Simulation summary

With revPBE, we obtain for A-type Y2O3 (space group P-3m1) (+1% biaxial strain in the (0001) plane, other dimensions held) a harmonic mean of the directional hole effective masses of 0.937 m0, a strain-induced change in total energy of 2.508 meV/atom and an avg. in-plane stress (+ = tension) of 3.406 GPa.